According to PBEsol, a neutral molybdenum antisite on the platinum site in Mo6AlPt in Pm-3 (32-atom cell) has a density of states within about 0.4 eV of the Fermi level of 0.676 states/eV per atom.

At the PBEsol level, a neutral lithium interstitial in GaAlNAs in P3m1 (32-atom cell) shows a density of states within about 0.4 eV of the Fermi level of 0.118 states/eV per atom.

According to PBE, K3NaAu8 in P3m1 has a density of states within about 0.4 eV of the Fermi level of 0.242 states/eV per atom and an energy of mixing from KAu2 and NaAu2 in the P63/mmc structure of 7.030 meV/atom.

At the PBEsol level, tantalum replacing calcium in CaCu5 in P6/mmm (16.7% Ta) shows a density of states within about 0.4 eV of the Fermi level of 0.458 states/eV per atom.

At the PBE+D3(BJ) level, a neutral tellurium self-interstitial in PtNiTe2 in R3m (28-atom cell) shows a density of states within about 0.4 eV of the Fermi level of 0.498 states/eV per atom.

According to vdW-DF-cx, a neutral vacancy on the zirconium sublattice in zirconium diarsenide (ZrAs2) in Pnma (24-atom cell) has a density of states within about 0.4 eV of the Fermi level of 0.324 states/eV per atom.

At the PBE level, a neutral hydrogen interstitial in tungsten mononitride (WN) in P3m1 (36-atom cell) shows a density of states within about 0.4 eV of the Fermi level of 0.611 states/eV per atom.

At the PBE level, Ca2Pb3Sn2Sb in P-4m2 shows a density of states within about 0.4 eV of the Fermi level of 0.491 states/eV per atom.

At the r2SCAN level, Ag2Ta2S3Te3 in Amm2 shows a density of states within about 0.4 eV of the Fermi level of 0.152 states/eV per atom.

According to r2SCAN, Pt3Si2 in Cmcm has a density of states within about 0.4 eV of the Fermi level of 0.306 states/eV per atom.

According to PBEsol, silicon replacing germanium in YAl2Ge2 in P-3m1 (1 in 12) has a density of states within about 0.4 eV of the Fermi level of 0.310 states/eV per atom.

At the r2SCAN level, a neutral vacancy on the titanium sublattice in TiZrN2 in P4/mmm (32-atom cell) shows a density of states within about 0.4 eV of the Fermi level of 0.403 states/eV per atom.